Simulation summary

r²SCAN+D3(BJ) predicts that C16H20S2 in P-1, triclinic has a cell volume per atom of 9.1 Å³/atom. GGA-PBEsol gives MgPb4SSe4 in I4/m, tetragonal (biaxial ε_∥ = +0.5%, (001) plane) an electron band mass of 0.19 m0. SG4 predicts that Ba2AlSnP in P2_1/m, monoclinic (remark: doubtful: differences from other cells or methods may come from unequal k-meshes, smearings or other settings) has an incompressibility of 23 GPa. LDA gives W4S2Se5Te in P3m1 an electron band mass of 0.41 m0. r²SCAN gives Cd3In in Pm-3m, cubic (biaxial ε_∥ = +1.6%, (001) plane) a density of states N(E) averaged over approximately E_F ± 0.2 eV of 0.333 states/eV per atom, a mean Fermi velocity ⟨v_F⟩ of 14.50 10⁵ m/s and a mean in-plane stress σ_∥ (positive = tensile) of 1.330 GPa. SevenNet-0 (machine-learned potential) predicts that Co9Cu5 in Amm2, orthorhombic (biaxial ε_∥ = +3.6%, (001) plane) has an energy difference ΔE with respect to the unstrained lattice of 15.81 meV/atom and a mean in-plane stress σ_∥ (positive = tensile) of 5.977 GPa. MACE-MPA-0 (machine-learned potential) predicts that IrCo5Al2 in Amm2 has an incompressibility of 174 GPa. LDA gives SrZrTeO6 in P312 (at 6 GPa) (remark: doubtful) a hole effective mass m_h* harmonically averaged over directions of 5.477 m0.